According to r2SCAN, ZrNi9Si4 (zirconium nickel silicide) [I4/mcm] has a magnetization M of 0.00 Bohr magnetons per atom.
At the PBE level, Mg6CoNi2 [C222] shows a maximum on-site magnetic moment of 1.19 μ_B, a Js of 0.00 T, a magnitude of the spin polarisation of the Fermi-level density of states of 0.0 % and an E(lowest non-FM order) − E(FM) of -1 meV per magnetic atom.
At the PBE level, Tb2PtAuZn2 intermetallic [Pmc2_1] shows a mean atomic volume of 20.3 Å³/atom.
At the r2SCAN level, CdSbO2Cl [Pbcm] shows a magnetization M of 0.00 Bohr magnetons per atom.